{"formula": "RbCON4H", "sg": "P-1", "xc": "r2SCAN", "electronic permittivity": 2.39, "ionic permittivity": 2.16, "refractive index": 1.55, "birefringence": 0.228, "reflectance below the gap": 0.046, "electronic polarisability [Å³ per formula unit]": 8.48}
{"formula": "CaZrO3", "sg": "R-3, rhombohedral", "xc": "r2SCAN", "electronic permittivity": 3.82, "ionic permittivity": 10.4, "refractive index": 1.95, "birefringence": 0.130, "reflectance below the gap": 0.104, "electronic polarisability [Å³ per formula unit]": 7.90, "experimental value": "CaZrO3 (orthorhombic perovskite, Pnma): refractive index 2.05 (at 589 nm, least principal value)"}
{"formula": "CaMg5Sb4", "sg": "P-3m1", "xc": "HSE06", "electronic permittivity": 10.1, "refractive index": 3.18, "birefringence": 0.101, "reflectance below the gap": 0.272, "electronic polarisability [Å³ per formula unit]": 48.5}
{"formula": "Ba2LaCu5S6", "sg": "C2/m", "xc": "HSE06", "electronic permittivity": 6.38, "refractive index": 2.53, "birefringence": 0.135, "reflectance below the gap": 0.187, "electronic polarisability [Å³ per formula unit]": 44.8}
{"formula": "RhBO3", "sg": "R-3c, rhombohedral", "xc": "r2SCAN", "electronic permittivity": 6.91, "ionic permittivity": 1.58, "refractive index": 2.63, "birefringence": 0.130, "reflectance below the gap": 0.201, "electronic polarisability [Å³ per formula unit]": 7.13}
{"formula": "Sr4CoO6", "sg": "R-3c", "xc": "r²SCAN+U and HSE06", "electronic permittivity": 4.41, "ionic permittivity": 11.1, "refractive index": 2.10, "birefringence": 0.045, "reflectance below the gap": 0.126, "electronic polarisability [Å³ per formula unit]": 19.9}
{"formula": "cubic CsClO4", "sg": "F-43m", "xc": "HSE06", "electronic permittivity": 2.08, "refractive index": 1.44, "birefringence": 0.000, "reflectance below the gap": 0.033, "electronic polarisability [Å³ per formula unit]": 7.77, "experimental value": "CsClO4 (Pnma): refractive index 1.479 (at 589 nm)"}
{"formula": "MgCdSe2", "sg": "Cm, monoclinic", "xc": "HSE06", "electronic permittivity": 5.02, "refractive index": 2.24, "birefringence": 0.012, "reflectance below the gap": 0.147, "electronic polarisability [Å³ per formula unit]": 14.9}
{"formula": "U2O(PO4)2", "sg": "Cmce, orthorhombic", "xc": "r²SCAN+U and HSE06", "electronic permittivity": 3.04, "ionic permittivity": 6.29, "refractive index": 1.74, "birefringence": 0.099, "reflectance below the gap": 0.073, "electronic polarisability [Å³ per formula unit]": 19.8}
{"formula": "SrCrSn(PO4)3", "sg": "R-3", "xc": "HSE06", "electronic permittivity": 2.86, "refractive index": 1.69, "birefringence": 0.026, "reflectance below the gap": 0.066, "electronic polarisability [Å³ per formula unit]": 21.1}
{"formula": "MgSb2Te4", "sg": "R-3m", "xc": "HSE06", "electronic permittivity": 19.0, "refractive index": 4.36, "birefringence": 0.823, "reflectance below the gap": 0.393, "electronic polarisability [Å³ per formula unit]": 44.7}
{"formula": "NiHfTeO6", "sg": "P-31c, trigonal", "xc": "HSE06", "electronic permittivity": 3.99, "refractive index": 2.00, "birefringence": 0.189, "reflectance below the gap": 0.111, "electronic polarisability [Å³ per formula unit]": 12.5}
{"formula": "YBi3S6", "sg": "P21/m, monoclinic", "xc": "r²SCAN and r²SCAN+rVV10", "electronic permittivity": 9.65, "ionic permittivity": 24.2, "refractive index": 3.11, "birefringence": 0.158, "reflectance below the gap": 0.263, "electronic polarisability [Å³ per formula unit]": 44.4}
{"formula": "BaGe7P12", "sg": "R-3", "xc": "HSE06", "electronic permittivity": 10.6, "refractive index": 3.26, "birefringence": 0.250, "reflectance below the gap": 0.282, "electronic polarisability [Å³ per formula unit]": 79.5}
{"formula": "BaNiIrO6", "sg": "P312", "xc": "r²SCAN+U and HSE06", "electronic permittivity": 6.66, "ionic permittivity": 7.47, "refractive index": 2.58, "birefringence": 0.887, "reflectance below the gap": 0.195, "electronic polarisability [Å³ per formula unit]": 19.9}
{"formula": "Cr(SO4)F", "sg": "C2/c, monoclinic", "xc": "HSE06", "electronic permittivity": 2.98, "refractive index": 1.73, "birefringence": 0.077, "reflectance below the gap": 0.071, "electronic polarisability [Å³ per formula unit]": 7.61}